Simulation summary

* AsBrCl₇ [P1̄]: r2SCAN+rVV10 net moment 0.0 μB/atom
* Hf5Sn2S12 [P2/m]: PBE volume 34 Å³/atom
* NiSbO₃F [Cc]: r2SCAN+U volume 11 Å³/atom
* Be2CdAs2 [P-3m1]: r²SCAN net moment 0.0 μB/atom